First-principles data

the reaction SiHCl3* → SiCl3* + H* on Si-terminated MnP-type RhSi(011) (axes b < a < c) precovered with 3.8 CH2CHCH2 per nm² (surface cell area 1.58 nm²) was studied in optB88-vdW//rev-vdW-DF2 (remark: the same calculation in rev-vdW-DF2 missed its lab check on clean surfaces' barriers; the layer has a lower arrangement that the search missed; the layer rearranges into a higher form than its reference, and a lower one may exist; any barrier to entering the layer is left out; further bonds break past the saddle), where its apparent activation energy relative to the gas-phase reactant equals -0.31 eV.

Within rev-vdW-DF2, Ir(acac)(CO)2* → Ir(acac)(CO)* + CO* on Ir(211) with 7.7 NH nm⁻² preadsorbed (1.82 nm² cell, acac: acetylacetonate) (remark: this method missed its lab check on clean surfaces' barriers; the barrier may be far too high, as the path may not begin at the reactant's lowest pose; the surface itself rearranges; the layer rearranges into a higher form than its reference, and a lower one may exist) is found to have an apparent activation energy relative to the gas-phase reactant of -1.49 eV and a change in transition-state energy from the clean surface, with both energies relative to the gas of 2.85 eV.

Within optB88-vdW//rev-vdW-DF2, the reaction Ru(dmpd)2* → Ru(dmpd)* + dmpd* on Ru(0001) precovered with 5.0 H per nm² (1.59 nm² cell, dmpd: 2,4-dimethylpentadienyl) (remark: the same calculation in rev-vdW-DF2 missed its lab check on clean surfaces' barriers; the barrier may be far too high, as the path may not begin at the reactant's lowest pose; the search may have missed a lower arrangement of the layer; any barrier to entering the layer is left out; DFT didn't follow the whole path; the saddle is mainly another motion than the bond's breaking) is found to have an apparent activation energy relative to the gas-phase reactant of -0.48 eV.

Within RPBE//rev-vdW-DF2, the splitting of surface-bound (CH3)2NNH2 into surface-bound CH3N(CH2)NH2 and one hydrogen adatom on rhodium (111) precovered with methylcyclopentadienyl at an areal density of 1.9 nm⁻² (surface cell area 1.57 nm²) (remark: any barrier to entering the layer is left out) is found to have an apparent activation energy relative to the gas-phase reactant of 1.08 eV.

the reaction Mo(acac)3* → Mo(CH3C(O)CC(CH3)O)(acac)2* + H* on Mo(110) precovered with 4.6 CH3 per nm² (1.75 nm² cell, acac: acetylacetonate) was studied in rev-vdW-DF2 (remark: this method missed its lab check on clean surfaces' barriers; any barrier to entering the layer is left out), where its apparent activation energy relative to the gas-phase reactant equals -2.81 eV.

the reaction Cu(P(CH3)3)(Cp)* → Cu(cyclo[CCHCHCHCH])(P(CH3)3)* + H* on Al-terminated θ-CuAl2(001) precovered with 3.3 (Cp) per nm² (surface cell area 1.83 nm²) was studied in rev-vdW-DF2 (remark: this method missed its lab check on clean surfaces' barriers; the surface itself rearranges; the layer rearranges into a higher form than its reference, and a lower one may exist; the search may have missed a lower arrangement of the layer; any barrier to entering the layer is left out), where its apparent activation energy relative to the gas-phase reactant equals 0.28 eV.

the reaction Co(EtCp)2* → Co(cyclo[C(CHCH3)CHCHCHCH])(EtCp)* + H* on Si-terminated CoSi2(111) precovered with 8.1 H per nm² (surface cell area 1.49 nm²) was studied in optB88-vdW//rev-vdW-DF2 (remark: the same calculation in rev-vdW-DF2 missed its lab check on clean surfaces' barriers; the layer has a lower arrangement that the search missed; any barrier to entering the layer is left out), where its apparent activation energy relative to the gas-phase reactant equals -0.38 eV.

the reaction SiCl4* → SiCl3* + Cl* on Si-terminated IrSi(011) (axes b < a < c) precovered with 10.2 P per nm² (1.57 nm² cell) was studied in RPBE//rev-vdW-DF2 (remark: DFT didn't follow the whole path), where its apparent activation energy relative to the gas-phase reactant equals 1.37 eV.

Within RPBE//rev-vdW-DF2, the reaction Al(N(CH3)2)3* → Al(N(CH3)2)2* + N(CH3)2* on Al/Sc-terminated Al3Sc(111) precovered with 2.0 Me-amd per nm² (2.03 nm² cell, Me-amd: N,N'-dimethylacetamidinate) is found to have an apparent activation energy relative to the gas-phase reactant of 2.00 eV and a change in transition-state energy from the clean surface, with both energies relative to the gas of 1.76 eV.

the reaction RuF5* → RuF4* + F* on Ru/Si-terminated CsCl-type RuSi(110) with 7.2 CH3 per nm² preadsorbed (surface cell area 0.97 nm²) was studied in RPBE//rev-vdW-DF2 (remark: the saddle has no imaginary mode on a rigid slab; the surface itself rearranges; the layer rearranges into a higher form than its reference, and a lower one may exist; the saddle is mainly another motion than the bond's breaking), where its apparent activation energy relative to the gas-phase reactant equals 0.33 eV and its change in transition-state energy from the clean surface, with both energies relative to the gas equals 2.50 eV.

Within RPBE//rev-vdW-DF2, the reaction SiH3Cl* → SiH3* + Cl* on Si-terminated tetragonal MoSi2(112) precovered with 1.8 C6H6 per nm² (1.65 nm² cell) is found to have an apparent activation energy relative to the gas-phase reactant of 0.99 eV.

Within RPBE//rev-vdW-DF2, the reaction MoO2Cl2* → MoO2Cl* + Cl* on Si-terminated Mo3Si(110) precovered with 3.7 N(CH3)2 per nm² (surface cell area 1.35 nm²) (remark: the layer rearranges into a higher form than its reference, and a lower one may exist; the search may have missed a lower arrangement of the layer) is found to have an apparent activation energy relative to the gas-phase reactant of 1.13 eV and a change in transition-state energy from the clean surface, with both energies relative to the gas of 2.11 eV.

Within rev-vdW-DF2, the reaction SiH3Cl* → SiH2Cl* + H* on Si-terminated PtSi(011) (axes b < a < c) precovered with 3.8 CH3 per nm² (surface cell area 1.58 nm²) (remark: this method missed its lab check on clean surfaces' barriers; any barrier to entering the layer is left out) is found to have an apparent activation energy relative to the gas-phase reactant of -0.13 eV.

Within optB88-vdW//rev-vdW-DF2, H transfer to the surface (SiH2I2* → SiHI2* + H*) on the Si-terminated (112) slab of tetragonal WSi2 with a preadsorbed Br layer of 6.4 atoms nm⁻² (surface cell area 1.24 nm²) (remark: the same calculation in rev-vdW-DF2 missed its lab check on clean surfaces' barriers; the layer has a lower arrangement that the search missed; the surface itself rearranges; the layer rearranges into a higher form than its reference, and a lower one may exist) is found to have an apparent activation energy relative to the gas-phase reactant of 1.23 eV.

Within rev-vdW-DF2, the elementary step SiH3N(CH3)2* → SiH2N(CH3)2* + H* on CoSi(100) (Co/Si termination, Cl precoverage 8.5 nm⁻²) (surface cell area 1.17 nm²) (remark: this method missed its lab check on clean surfaces' barriers; the surface itself rearranges; the layer rearranges into a higher form than its reference, and a lower one may exist; any barrier to entering the layer is left out) is found to have an apparent activation energy relative to the gas-phase reactant of 0.28 eV.

the reaction Ni(tmeda)Cl2* → Ni(tmeda)Cl* + Cl* on Ni/Si-terminated NiSi(111) precovered with 2.6 Si per nm² (1.54 nm² cell, tmeda: tetramethylethylenediamine) was studied in r2SCAN+rVV10//rev-vdW-DF2 (remark: the same calculation in rev-vdW-DF2 missed its lab check on clean surfaces' barriers; the surface itself rearranges; may be bound too weakly, as this method favours another spin; further bonds break past the saddle), where its apparent activation energy relative to the gas-phase reactant equals -1.34 eV.